compound	space group	system	method	remark	result
2H-MoTe2 (space group P63/mmc) with V replacing 4.17% of the Mo atoms (5.4×10²⁰ cm⁻³)	-	bulk layered crystal, periodic array of neutral dopants, at the undoped r2SCAN+rVV10 lattice, no spin-orbit coupling	r²SCAN on r²SCAN+rVV10 geometries	the same calculation in HSE06 missed its lab check; the sampled k-points may miss some valleys	hole effective mass from the plasma frequency 1.47 m_e; bare plasma energy 0.713 eV
pristine Rh(111) surface	-	reaction BH3 → BH2* + H* (dissociative adsorption), 0.99 nm² cell	r²SCAN+rVV10	other bonds change too; r2SCAN+rVV10's magnetism here may be an artefact; the saddle covers only a later part of the step	Bader atomic charge Q(B) of the reacting atom in the transition-state structure 0.98 e; Bader atomic charge Q(H) of the reacting atom in the transition-state structure -0.06 e
AlN glass	-	reaction Al-N + CH3OH → Al-OCH3 + H-N of one molecule with one Al-N bond, at one 1.9 Å bond picked for a low transition state, with the attacked Al bonded to 4 N, and the leaving N to 5 Al at angles of 85°, 96°, 104° and 133° to the bond	rev-vdW-DF2 on r²SCAN+rVV10 geometries	barely checked against measurements; a learned potential made the glass; other bonds change too; probably about 0.2 eV too low, to judge by coupled cluster on molecules; the search is unsure in glasses with a metal; the attacked bond doesn't fully break	transition state energy E_TS (referenced to the free gas and pristine glass) 2.77 eV
amorphous InGaZnO4 with 6.9 OH/nm²	-	band of the O-H stretch of OH bonded to Ga (one mode per cell) at the reacting site after the step O-SiH3* + H2O → O-SiH2(OH)* + H2 (earlier: SiH3(NiPr2) binds at O-H and loses NiPr2 as HNiPr2), 1.2 nm² cell	rev-vdW-DF2	one small patch, and a learned potential made the glass; the product may have lower forms	average bond length for the stretching mode 0.973 Å
Pb2ZrTiO6	R3m	interstitial Co	r2SCAN meta-GGA	a lower state may be missing	number of singly occupied orbitals in the +7 charge state 4; number of singly occupied orbitals in the +5 charge state 2; number of singly occupied orbitals in the +3 charge state 2; number of singly occupied orbitals in the +2 charge state 1; number of singly occupied orbitals in the 0 charge state 1; number of singly occupied orbitals in the -1 charge state 0.0
TaN	P-6m2	Pd migration by the vacancy mechanism, on N's site, paired with a vacancy of N	optB86b-vdW on r²SCAN geometries	not checked against measurements; the host rearranges differently round the pair and the lone vacancy	solute–vacancy binding enthalpy at 0 K (positive when the pair is bound) 0.89 eV
amorphous oxide with a metal composition of In:Ga:Zn = 1:4:1	-	Ga atom (bonded to 4 O; 3.32 Å from the defect) at interstitial H (charge -1; as a hydroxyl; nearest metals Ga at 2.4 Å, Ga at 2.7 Å, In at 2.8 Å, In at 3.0 Å and Ga at 3.1 Å)	LAK on r²SCAN geometries	such values missed their lab check; a learned potential made the glass; metals trap two of the electrons, and in HSE06 such forms are almost never as stable as charge +1; the sign means little, as η is near 1	⁷¹Ga QCC (C_Q) -25.1 MHz
zinc-blende ZnS	-	point defect P_S, charge -1, Td symmetry, local vibrational mode: the 2nd highest of 2, mostly of atoms other than the defect's P, in a phonon gap	HSE06 at r²SCAN's lattice	its lab check passed, but had no case like this	ω_harm (64-site cell, 1 k-point) 228 cm^-1
Si–Ge oxidation reaction between HO2⁻ and the SiH2(GeH3)–GeH3 molecular cluster model of SiGe in aqueous solution	-	no further explicit waters, etchant at 1 mol/L, multistep oxidation	ωB97M-V/SMD//B3LYP-D4	this method missed its lab check; with so few waters the separated reactants lie too high, so the etchant seems too reactive	reactant-complex free energy at 25 °C, referenced to the free reactants 23.2 kJ/mol; G_rel of the intermediate (adduct, 25 °C, separated reactants as reference) -15.0 kJ/mol; relative Gibbs energy of TS2 at 25 °C (forming Ge–O, breaking Si–Ge and O–O, separated reactants = 0) 18.9 kJ/mol; ΔG of the product complex vs. separated reactants (25 °C) -427.3 kJ/mol
a-In-Ga-O (cation ratio In:Ga = 1:2)	-	H on metal at an O vacancy holding one H (charge +1)	r2SCAN meta-GGA	such values missed their lab check, which had only other elements; a learned potential made the glass; some sites aren't minima in HSE06; some sites include a lasting rearrangement of the glass	arithmetic mean of the ²H C_Q magnitudes at 24 sites 0.069 MHz; ²H nuclear quadrupole coupling constant C_Q (absolute value, minimum over 24 sites) 0.040 MHz; largest absolute ²H quadrupole coupling constant C_Q among 24 sites 0.097 MHz; standard deviation (1σ) of the magnitude of the ²H quadrupolar coupling constant C_Q over 24 sites 0.016 MHz; ²H quadrupole coupling constant magnitude C_Q averaged over the 5 sites where the ²H bonds to 1 Ga 0.077 MHz; ²H quadrupole coupling constant magnitude C_Q averaged over the 6 sites where the ²H bonds to 2 Ga 0.070 MHz
ferroelectric orthorhombic HfO2	-	point defect Y_Hf, charge 0, spin 1/2, about C1 symmetry, nucleus: Hf with 7 O at 2.02 to 2.22 Å, 2.2 Å from the atom with the most spin	DD-PBE0 on HSE06 geometries	a lower, rearranged state exists; the defect's images may have set the spin's place; the electron may be partly the host's own; the isotropic part lacks core polarization	isotropic component of the ¹⁷⁷Hf hyperfine tensor -21.6 MHz; ¹⁷⁷Hf anisotropic hyperfine parameter b (A∥ = a + 2b) -0.73 MHz
abstraction reaction SiH(CH3)3 + CH3 → Si(CH3)3 + CH4 in the gas phase	-	-	PBE0-D3(BJ)//ωB97X-D3(BJ)	-	ΔH_r(T = 298 K) -51.4 kJ/mol
gaseous Si(allyl)F3	-	name: (allyl)trifluorosilane	binary-encounter-Bethe (BEB) theory on G0W0 levels//ωB97X-D3(BJ)	not checked against measurements	electron-impact TICS at 12 eV 0.228 Å²; electron-impact TICS at 15 eV 0.825 Å²; electron-impact TICS at 20 eV 2.97 Å²; electron-impact TICS at 30 eV 7.19 Å²; electron-impact TICS at 50 eV 11.3 Å²; electron-impact TICS at 70 eV 12.6 Å²
layered hexagonal (held flat) AlN with C on 4.17% of the anion sites and O on 4.17% of the anion sites	-	stress-free, Al48C2N44O2 cell	DFT-LDA	not checked against measurements	energy difference from the wurtzite phase, E − E_wurtzite 168.4 meV per formula unit
beta-Si3N4	P63/m	P on Si's site next to interstitial O, net spin 1 μB at charge -2 and 0 μB at charge -3, in a metastable form at charge -2	HISS	it has rearranged away from the named sites; one charge is never the lowest (negative U); from an extrapolated curve; such barriers missed their lab check, and real ones can be far lower	classical activation energy for hole capture at charge -3, from the CC diagram 2.16 eV
cubic BAs	F-43m	migration of the calcium interstitial, path: the lowest for long-range travel, charge +2	HSE06 hybrid DFT	not checked against measurements	migration energy 2.43 eV; activation volume for migration (positive when the barrier increases with pressure) 2.9 Å³; strain derivative of the migration barrier for biaxial strain in the (001) plane (tensile positive) -41 meV/%; min. dE_m/dε over orientations (uniaxial stress ∥ [110], tensile ε > 0) -120 meV/%; max. dE_m/dε over orientations (uniaxial stress ∥ [110], tensile ε > 0) 80 meV/%
individual Se atom on a defect-free, free-standing trigonal prismatic (1H) WS2 monolayer	-	at the transition state for passing through	r²SCAN+rVV10	bonds of the sheet break open; new bonds form within the sheet	theoretical E_gap(Γ) for a sheet supercell of 81 atoms 0.55 eV
bare wurtzite ZnO(10-10)	-	In atom (in C2H6In; bonded to 2 C, and to 2 O of the surface) of the adsorbed product of the step InMe3 → InMe2* + Me*, coverage 0.75 per nm²	r²SCAN on r²SCAN+rVV10 geometries	the product may have lower forms	Q_Bader of In (ground state) 1.41 e; final-state partial charge on In from Bader analysis, including the charge of the core hole 1.79 e; screening electrons gained by the adsorbate with the core hole (Bader count, which overstates charge transfer) 0.25
bare Pd(100) following chlorine adsorption, 13.2 × 10¹⁴ cm⁻² Cl added	-	removal of one surface atom as PdCl2(g), 1.21 nm² cell	RPBE//r²SCAN+rVV10	not checked against measurements; a rebuilt layer, which a real surface needn't reach; an upper bound; its electronic state is in doubt; r2SCAN+rVV10's magnetism here may be an artefact	energy cost of removal at the easiest site found, with any ligands abstracted from the surface 1.52 eV
α-Al2O3	R-3c	Cl on O's site next to Ga on Al's site, charge 0, spin 1/2, about C1 symmetry, nucleus: Ga with 3 O at 1.90 to 2.03 Å and 1 Cl at 2.43 Å, part of the defect and with the most spin	HSE06 hybrid DFT	this charge is never the stable one; the isotropic part lacks core polarization	isotropic hf interaction constant a of ⁶⁹Ga 8755 MHz; dipolar hyperfine coupling T(⁶⁹Ga) (A∥ = A_iso + 2T) 6.28 MHz
a-In-Zn-O (cation ratio In:Zn = 5:1)	-	O atom (bonded to 3 In and 1 Zn at 2.05 to 2.30 Å), defect-free, quenched sample 7	r2SCAN meta-GGA	such values missed their lab check; a learned potential made the glass	electric quadrupole coupling constant C_Q of the O-17 nucleus -3.76 MHz; η (EFG) 0.72
monoclinic ZrO2	-	point defect S_O, charge -1, spin 1/2, on the O site with 3 Zr at a mean 2.09 Å, about C1 symmetry, nucleus: Zr with 7 O at 2.06 to 2.30 Å, 5.63 Å from the atom with the most spin	DD-PBE0 on HSE06 geometries	-	atomic spin population (Voronoi partitioning) 0.005 electrons
freestanding (001)-oriented monoclinic Hf0.5Zr0.5O2 (P21/c) thin film with a thickness of 6 cation layers	-	Hf and Zr in alternate planes, with 3 H2O taken up on each face per 27 Å² cell	r²SCAN+rVV10	not checked against measurements; some molecules are loosely bound and turn easily; sensitive to the arrangement of H	average bond length of OH bonded to 1 cation on the surface with the lower vacuum level 2.15 Å; average Bader charge of OH bonded to 1 cation on the surface with the lower vacuum level -0.70 e
gas-phase reaction [Cd(OMe)2]2 → 2 Cd(OMe)2	-	-	a collision-limit estimate on ωB97M-V//PBE0-D3(BJ)	not checked against measurements	log10 of the upper-bound first-order rate constant (s⁻¹) in the high-pressure limit at 200 °C 1.1